Computed values

Q: What does SOGGA give for Na2IrF6 (P-31m) (at 5 GPa)?
A: The electronic density of states near the Fermi level (within about 0.2 eV) is 0.817 states/eV per atom, the spin polarization ratio near the Fermi energy is -97.76 % and the maximum site-projected spin moment is 0.690 μ_B.

Q: What does PBEsol give for Ni2CoTaO6 (R3)?
A: The electronic density of states near the Fermi level (within about 0.2 eV) is 0.678 states/eV per atom, the spin polarization ratio near the Fermi energy is -85.15 % and the maximum site-projected spin moment is 2.620 μ_B.

Q: What does PBEsol give for Ru₅Ti₃ (P4/mmm)?
A: The electronic density of states near the Fermi level (within about 0.2 eV) is 0.855 states/eV per atom, the VRH shear modulus G is 108.4 GPa, the aggregate Young's modulus Y (VRH) is 283.7 GPa, the elastic constant C11 is 412.7 GPa, the elastic constant C12 is 165.3 GPa and the elastic constant C13 is 168.5 GPa.

Task: estimate the r²SCAN result for Ni₅AgCo (R3m).
Answer: electronic density of states near the Fermi level (within about 0.2 eV) 1.064 states/eV per atom, spin polarization ratio near the Fermi energy -73.44 % and maximum site-projected spin moment 1.989 μ_B

Q: What does SCAN give for Ag₄FeSc₅ (P4/mmm)?
A: The electronic density of states near the Fermi level (within about 0.2 eV) is 0.659 states/eV per atom.

Task: estimate the r²SCAN result for Ni₅CoFeMn (Amm2).
Answer: electronic density of states near the Fermi level (within about 0.2 eV) 0.526 states/eV per atom, VRH shear modulus G 87.26 GPa, aggregate Young's modulus Y (VRH) 227.4 GPa, maximum site-projected spin moment 3.571 μ_B, Poisson's ratio ν_H in the Hill approximation 0.303 and longitudinal sound velocity v_l (polycrystalline) 5.953 km/s

Task: estimate the MN12-L result for IrRe₃ (Pm3̄m) (+2% equibiaxial strain in (001)).
Answer: electronic density of states near the Fermi level (within about 0.2 eV) 0.713 states/eV per atom and ⟨v_F⟩ 5.574 10⁵ m/s

Q: What does OFR2 give for MnP-type iridium monosilicide (Pnma)?
A: The electronic density of states near the Fermi level (within about 0.2 eV) is 0.454 states/eV per atom.